First-principles data

Within r2SCAN-D4//PBE0-D3(BJ), gaseous Co(dmap)3 (dmap: 1-dimethylamino-2-propoxo) (remark: a ground state's spin is unsure) is found to have an energy of the quintet relative to the triplet of 4.6 kJ/mol and an energy of the broken-symmetry singlet relative to the triplet of 10.2 kJ/mol.